MS1 gives ordered Zr0.75Ti0.25CoGe in Pm (uniaxially strained by +1.6% along [100]) a density of states within about 0.4 eV of the Fermi level of 0.656 states/eV per atom. HISS gives W8Ta2Ti in C2/m a density of states within about 0.4 eV of the Fermi level of 0.449 states/eV per atom. DFT-r2SCAN predicts that HgCu2GeTe4 in Ama2 has a density of states within about 0.4 eV of the Fermi level of 0.364 states/eV per atom and an energy relative to the I-42m order of 57.06 meV/atom. r²SCAN+D3(BJ) predicts that NbW3S5Te3 in P3m1 (+3% biaxial strain in the (0001) plane) has a density of states within about 0.4 eV of the Fermi level of 0.242 states/eV per atom, an energy relative to the unstrained cell of 24.26 meV/atom and a mean in-plane stress, positive in tension of 6.170 GPa. DFT-r2SCAN gives antiperovskite SnCr3N a density of states within about 0.4 eV of the Fermi level of 0.546 states/eV per atom and a largest spin moment on one atom of 2.861 μB. DFT-HSE06 gives Y6P2SbAs3 in Cm a density of states within about 0.4 eV of the Fermi level of 0.086 states/eV per atom. DFT-r2SCAN gives Zn3Ge in Pmmn (at the lattice parameters of Cu3Ge) a density of states within about 0.4 eV of the Fermi level of 0.264 states/eV per atom. AM05 predicts that CMn2 in C2/m (UUDD spin arrangement) has a density of states within about 0.4 eV of the Fermi level of 0.953 states/eV per atom and a largest spin moment on one atom of 1.401 μB.